Calculated properties

ZnGa2SiAs4 in I-42m by HSE06 hybrid DFT -> calculated direct band gap 1.62 eV, calculated Eg^SOC 1.53 eV, mass per unit volume 4.96 g/cm^3, energy relative to the most stable decomposition products 1 meV per atom
(010)-oriented NaCu3O2 surface in Ibam by the study of adsorption in HSE06 (starting from r²SCAN's structures) -> ΔE_ads(CO) at the HSE06 level -0.45 eV
ErHg2Pb in P4/mmm by r²SCAN+rVV10 -> formation energy from the elements -0.41 eV per atom
Ba2Zr2O5 in P4/mmm by r2SCAN meta-GGA -> modulus of elasticity in shear 79 GPa, Young's modulus 194 GPa
BaSb2O6 (barium metaantimonate) in P-31m, gap: HSE06, wavelength: 589, thickness: 500 by r2SCAN meta-GGA -> calculated Kane energy at the minimum direct band gap 0.01 eV
NaBiO2 in C2/c, (010) surface by band alignment in G0W0 (on r²SCAN's bands) -> IP (G0W0) 5.05 eV, G0W0 electron affinity 2.65 eV, E_CBM − E(H⁺/H₂) at pH 7 (G0W0, vacuum energy scale) 1.37 eV, O₂/H₂O redox energy at pH 7 relative to the G0W0 quasiparticle VBM -0.21 eV, limiting driving force for water splitting at pH 7 on the most stable surface (G0W0) -0.21 eV
La6Fe13Al in I4/mcm by r2SCAN meta-GGA (remark: the magnetic order is undecided) -> magnetization M 0.00 μB/atom
Ag2Ga2Te3S in C2, Ga-site Zn (Zn(Ga)) by the study of a defect (r²SCAN+rVV10, against HSE06's band edges) -> defect formation energy E_f (EF at midgap, most favorable chemical potentials) 0.51 eV
PrPt5 in P6/mmm, neutral vacancy on the Pt sublattice (V(Pt)) by r²SCAN with the RPA's correction -> Pt vacancy formation energy with RPA correction 1.51 eV
NiRh3 in I4/mmm by DFT (PBEsol) -> formation energy from the elements 0.03 eV per atom
Cu2MgSnTe4 in I-42m by r²SCAN+rVV10 -> calculated direct band gap 0.40 eV, calculated Eg^SOC 0.24 eV
Bi7Zn16InV8O48 in P1 by r2SCAN meta-GGA -> modulus of elasticity in shear 34 GPa, Young's modulus 91 GPa
Bi2TiO5 in Cmc21 by HSE06 hybrid DFT -> calculated direct band gap 4.12 eV
LiScCuAl in F-43m by r2SCAN meta-GGA -> magnetization M 0.00 μB/atom
Zn8Al15MoO32 in R-3m by r²SCANh -> calculated E_gap 3.23 eV
Ta2MnB2 in P4/mbm by r2SCAN meta-GGA -> magnetization M 0.00 μB/atom